We ran hybrid DFT (HSE06) on Nb2Ru(11-20) surface (#164) (d_slab = 4.5 Å) (remark: doubtful: it includes the strain energy of another functional's geometry) and found that its E_surf is 2.5 J m⁻².
When Sr4PdAu7Sn2Ge6 (#121) is calculated with PET-OMAD-S (machine-learned potential), the E_form is -0.6 eV/atom.